When BiZnTi (space group I4/mmm, no. 139) is calculated with r2SCAN, the closest Ti–Zn contact distance is 2.77 angstrom and the closest Zn–Bi contact distance is 2.95 angstrom.
We ran r²SCAN shifted to the HSE06 gap on CeCN2Br (space group P2_1/m, no. 11) and found that its refractive index at 589 nm nearly normal to the ac plane is 1.89, its refractive index at 20° from [001] at a wavelength of 589 nm is 1.91 and its refractive index at 589 nm for light polarized at 10° to a is 2.25.
We ran r2SCAN on Pd2SrAs2 (space group I4/mmm, no. 139) and found that its Sr-site V_zz is 0.23 ×10²¹ V/m², its Sr-site field-gradient asymmetry parameter is 0.00, its size of the Sr NMR quadrupolar coupling C_Q is 1.69 MHz and its position of the highest-frequency peak in the strontium NQR spectrum is 0.282 MHz.
We ran r2SCAN on Ni9Ti2Hf (space group P4/mmm, no. 123) and found that its L* (CIELAB colour) is 84, its CIE a* is 3, its b* (CIELAB color) is 0.00 and its CIELAB chroma C* is 3.
We ran HSE06 on Ca3BiP (space group P4/mbm) and found that its calculated E_g is 0.9 eV.
When NaCd2AlO4 (space group I-42m) is calculated with r2SCAN, the electron effective mass is 0.30 m_0.
We ran r²SCAN+rVV10 on AgYBaSe2S (space group Cmcm, no. 63) and found that its dE_g/dP is -36.9 meV/GPa, its calculated hydrostatic deformation potential of the gap (dE_g/dlnV) is 2.01 eV, its calculated dE_g^dir/d ln V is 0.58 eV and its bulk modulus (K) is 54.4 GPa.
When Na2Sc2PaSe6 (space group C2/m) is calculated with r²SCAN+rVV10, the valence band edge splitting ΔE_v between spin channels is 1.61 eV and the width of the fully spin-polarized energy window above the CBM is 0.09 eV.